Calculations on MgAu4S6 in #166 with PBE yield a ΔHf of -0.19 eV per atom.
With PBEsol, we obtain for Sr2HfSnO6 in #123 a computed band-gap energy of 2.70 eV.
Calculations on Cd2SnGeO6 in R3 (on the lattice of Zn2SnGeO6) with HSE06@PBE yield a computed smallest direct gap of 2.937 eV.
Calculations on HfZr2S3Se3 in #156 with r2SCAN+rVV10 yield a harmonic average of the effective mass of holes over crystal directions of 0.327 mₑ.
With LDA, we obtain for PbGe in #119 (remark: doubtful: it includes the strain energy of another functional's geometry) a ΔHf of 0.29 eV per atom.
With HSE06, we obtain for Sr2PbHfO6 in #225 a computed band-gap energy of 4.21 eV.
Calculations on Hf2Ru2VN5 in #139 with PW91 yield a magnetic moment of 0.08 μB per atom.
With PBE, we obtain for ordered Ga0.5Al0.5Sb in #12 ((001) plane strained biaxially by -2%) an average in-plane normal stress (+ tensile, − compressive) of -2.194 GPa.
Calculations on InGaSb2 in P3m1 (-1% biaxial strain in the (0001) plane) with SevenNet-0 (machine-learned potential) yield an average volume per atom of 32.9 Å³/atom.
With PBE+D3(BJ), we obtain for WMoS2Se2 in #187 (P = 4 GPa) a volumetric strain of -5.760 %.
With PBEsol, we obtain for SnMgGe2N4 in #8 an average Mg-site bond length (3 nearest neighbors) of 2.102 Å.
With PET-OMAD-S (machine-learned potential), we obtain for cadmoselite (cadmium selenide) (+2.4% biaxial (0001) strain at constant perpendicular cell length) a lowest q = 0 optical phonon frequency ν_opt (minus sign if imaginary) of 36.09 1/cm.